Task: estimate the harmonic transition-state theory on rev-vdW-DF2 result for the reaction Ir(acac)3* + O* → Ir(CH3C(O)CC(CH3)O)(acac)2* + OH* on Ir(211) precovered with 5.5 O per nm² (1.82 nm² cell, acac: acetylacetonate) (remark: this method missed its lab check on clean surfaces' barriers; the layer rearranges into a higher form than its reference, and a lower one may exist; the search may have missed a lower arrangement of the layer; may be too fast, as any rise to the separated fragments isn't counted).
Answer: log10 of the forward rate coefficient in s⁻¹ per surface site at 200 °C, for unit coverages of the reactants 4.4, log10 of the forward rate coefficient in s⁻¹ per surface site at 300 °C, for unit coverages of the reactants 6.0 and log10 of the forward rate coefficient in s⁻¹ per surface site at 400 °C, for unit coverages of the reactants 7.1